First-principles data

DFT (LDA) predicts that Rb$_{2}$Pd$_{3}$Se$_{4}$ (space group Fddd, no. 70) has a computed minimum vertical band gap of 0.908 eV.